compound  space group  functional  bulk modulus [GPa]
Sc3ZrC2Te2  P3m1  DFT-r2SCAN  114
Sr3InRhO6  R-3c  DFT-r2SCAN  121
K2TlGdI6  C2  r2SCAN+rVV10  9
LaMgIn6  P4/mmm  DFT-r2SCAN  49